Simulation summary

* B4 ZnO, Cu_Zn–F_O complex, charge +1, spin 1/2, about Cs symmetry, nucleus: O with 1 Cu at 1.87 Å and 3 Zn at 1.97 to 2.01 Å, 1.87 Å from the atom with the most spin, mean of 2 alike: r2SCAN on HSE06 geometries (remark: in a test radical the isotropic part was over 25% off the all-electron value) a_iso(¹⁷O) -18.1 MHz, ¹⁷O axial hyperfine parameter b with A∥ = a + 2b -14.8 MHz
* gaseous MoH2, name: molybdenum dihydride: r2SCAN-D4//ωB97X-D3(BJ) (remark: not checked against measurements) vertical IP 8.42 eV, adiabatic IP (cation undergoes rearrangement) 7.32 eV, electron affinity at the fixed neutral geometry 0.34 eV, adiabatic electron affinity (EA_a) 0.97 eV, first VDE of the corresponding monoanion 2.40 eV
* aqueous-phase Ge–H bond breaking induced by OH⁻ in the Ge(GeH3)2(SiH3)–H cluster representing SiGe, 3 additional explicit water molecules, 1 M etchant, direct pathway without an adduct, not the lowest path found: ωB97M-V/C-PCM//B3LYP-D4 (remark: this method missed its lab check; ωB97M-V's barriers for Ge and SiGe are far above those from measured etch rates) activation free energy at 25 °C (largest rise from the reactants or any earlier minimum) 141.0 kJ/mol
* diamond cubic Si in Fd-3m, interstitial B, charge +1, C3v symmetry: RPBE at r2SCAN's lattice smallest bond length r(B–Si) at the defect centre (64-site cell, one-point Brillouin-zone sampling) 2.044 angstrom
* TiN(111) covered by 2/3 ML O + 1/3 ML OH, both on the N sites that continue the bulk lattice, C atom (bonded to H and 2 C) of intact adsorbed hexafluoroacetylacetone (enol), surface coverage 1.08 nm⁻²: RPBE ΔSCF on r2SCAN+rVV10 geometries (remark: not checked against measurements; an idealized termination; a bond of the surface opens) core-level C 1s binding-energy shift (relative to C bonded to H and 2 C in gaseous Hhfac, after adding the adsorbate-free surface's work function) -3.55 eV
* a free-standing (001) film of 6 cation layers cut from β (C2/m) Ga2O3, indexed on a 12.2 × 3.0 × 5.8 Å cell, 2×1 cell, with 2 HF taken up on each face per 37 Å² cell: r2SCAN+rVV10 (remark: not checked against measurements) distance between cation planes 1 and 2, counting inward from the surface (average of top and bottom faces) 2.707 angstrom, distance between cation planes 2 and 3, counting inward from the surface (average of top and bottom faces) 2.930 angstrom, distance between cation planes 3 and 4, counting inward from the surface (average of top and bottom faces) 2.711 angstrom
* aqueous ionization of [Pb(OH)(H2O)4]⁺ to [Pb(OH)2(H2O)2] and H⁺ accompanied by H2O loss: LC-ωPBE-D3(BJ)/SMD//B3LYP-D4 with no outer waters and a literature proton hydration energy (remark: the same calculation in ωB97M-V/SMD missed its lab check; the method's mean absolute error on like measurements is 4.1 log units) pKa (25 °C) 9.5
* gaseous AlF3(CO): PBE0-D3(BJ) R(Al-F), central atom-ligand 1.643 angstrom, R(Al-C), central atom-ligand 2.190 angstrom, IAO partial charge of the central Al atom 1.61 e, QTAIM atomic charge q(Al) at the central atom 2.57 e
* the gas-phase ion-pair formation e⁻ + SiF2(NHtBu) → SiF(NHtBu)⁺ + F⁻ + e⁻: r2SCAN-D4//ωB97X-D3(BJ) (remark: not checked against measurements) reaction threshold energy from thermochemistry at 0 K 9.87 eV
* Ru(0001), with a full layer of H in fcc hollows, F atom (bonded to 3 Ru of the surface) of reacted XeF2 (split into Xe (with no bond to the surface), F (on Ru) and HF (with H from the slab, with no bond to the surface)), coverage 0.99 per nm²: PBEsol ΔSCF on r2SCAN+rVV10 geometries (remark: its lab check passed, but had no case like this; other products may be lower) F 1s binding energy (referenced to the Fermi level, calibrated to one measured line) 683.11 eV
* reaction WBr5(g) + 9/2 SiH3CH3(g) → WSi2(s) + 5/2 SiBr2(g) + 27/4 H2(g) + 9/2 CH3(g): ωB97M-V with measured sublimation enthalpies and rev-vdW-DF2's formation energy of the solid (remark: this method missed its lab check) ΔH_rxn(298 K) 7.96 eV
* clean Mo(110), reaction MoO2Cl2 → MoO2Cl* + Cl* at a full inhibitor layer of hexamethyldisilazane (bound by SiMe3(NHSiMe3) → SiC3H10N* + SiC3H9*; 1.3 per nm²), less one molecule per cell,, 10 Pa gas pressure, 1.54 nm² cell: transition-state theory on rev-vdW-DF2//r2SCAN+rVV10 (remark: not checked against measurements; an upper limit; with estimated vibrations) log10 of the reactive sticking probability at 400 °C 0.0
* α-Si3N4, In_Si, substitutional on Wyckoff letter c (multiplicity 6), nitrogen coordination number 4, mean neighbour distance 1.74 Å: r2SCAN with HSE06 band edges + a polaron self-interaction correction (remark: a charge may not be stable; the host's gap may be too narrow; this method missed its lab check) acceptor ionization energy (0/-1) 1.00 eV, (0/-1) defect level below the bottom of the conduction band 5.13 eV
* CH3NCH* → CH3N* + CH* on the Si-terminated (10-11) surface of hexagonal MoSi2: r2SCAN+rVV10//rev-vdW-DF2 (remark: not checked against measurements) ΔE_rxn (species adsorbed separately) -0.42 eV
* NH2NH* → NHNH* + H* on Rh(211): rev-vdW-DF2 (remark: not checked against measurements) ΔE_rxn (species adsorbed separately) -0.28 eV
* amorphous InGaZnO4 of low density (5.53 g/cm³), O atom (bonded to 1 In and 2 Ga at 1.83 to 2.14 Å), defect-free, quenched sample 6: HSE06 on r2SCAN geometries (remark: such values missed their lab check; a learned potential made the glass) ¹⁷O quadrupole coupling constant (C_Q) 5.37 MHz
* CH2NH_ads → CH2N_ads + H_ads on aluminum-terminated RuAl(100): harmonic transition-state theory on r2SCAN+rVV10//rev-vdW-DF2 (remark: the same calculation in rev-vdW-DF2 missed its lab check on barriers) log10(kf/s⁻¹) at 200 °C -3.6, log10(kf/s⁻¹) at 300 °C -0.6, log10(kf/s⁻¹) at 400 °C 1.5, log10 of the reverse rate coefficient in s⁻¹ per surface site at 300 °C, for unit coverages of the reacting species 1.2, log10 of the reactive sticking coefficient at 300 °C -3.8
* adsorbed Ti(CH3)Cl2 on the Al-terminated γ-TiAl(110) surface: rev-vdW-DF2 (remark: this method missed its lab check) formation energy (reference phases: Ti(s), CH4(g), HCl(g), H2(g)) -3.48 eV
* gas-phase reaction VCl3(OH) → VCl3 + OH: a collision-limit estimate on r2SCAN-D4//PBE0-D3(BJ) (remark: not checked against measurements) log10 of the upper limit to the high-pressure-limit rate constant (s⁻¹) at 200 °C -24.2, log10 of the upper limit to the high-pressure-limit rate constant (s⁻¹) at 300 °C -17.0, log10 of the upper limit to the high-pressure-limit rate constant (s⁻¹) at 400 °C -11.9
* hydroxylated α-cristobalite SiO2(101) with 4.9 OH/nm² as single silanols, ordered monolayer of the silanetriol C11H26O3Si (O-H* + R-Si(OH)3 → O-Si(OH)2R* + H2O, R = undecyl), grafting density 2.45 molecules/nm², 1 per simulation cell: optB88-vdW on rev-vdW-DF2 geometries (remark: this kind of calculation missed its lab check; such changes were mostly too negative; the silanes aren't cross-linked) WF shift vs. uncoated substrate (flat-band vacuum-level step) -0.02 eV
* amorphous indium gallium zinc oxide with an atomic ratio of In:Ga:Zn = 1:1:2, In atom (bonded to 6 O; to 5 O without the defect; 2.55 Å from the defect) at an O vacancy (charge +2; the missing O was bonded to 2 In and 2 Zn; nearest metals Zn at 2.1 Å, In at 2.1 Å, In at 2.5 Å, Zn at 2.7 Å and Zn at 3.3 Å): r2SCAN (remark: such values missed their lab check, which had only other elements; a learned potential made the glass) QCC C_Q for In-115 222 MHz, EFG tensor asymmetry 0.65
* atomic F adsorbed on bare Ir(111), coverage 0.98 per nm²: rev-vdW-DF2 shortest F(adsorbate)-Ir(surface) bond length 1.96 angstrom
* ordered Hf0.5Zr0.5O2 in #7, N_O, polar orthorhombic phase, Hf and Zr in alternate (001) planes, charge 0, spin 1/2, on the O site with 2 Hf and 1 Zr at a mean 2.11 Å, about C1 symmetry, nucleus: Zr with 6 O at 2.04 to 2.29 Å and 1 N at 2.20 Å, 2.2 Å from the atom with the most spin: PBEsol on HSE06 geometries (remark: this charge is never the stable one; the isotropic part is numerically unsure by about 3 MHz; the isotropic part lacks core polarization) a_iso(⁹¹Zr) 7.80 MHz
* A-La2O3, Zn_La, μ_tot(q = 0) = 1 μB, μ_tot(q = -1) = 0 μB: r2SCAN (remark: the same atoms are lower as another defect; the host also self-traps holes; such energies were too low in their lab check) E_abs for hole photoemission to the valence band from q = 0 (vertical) 0.93 eV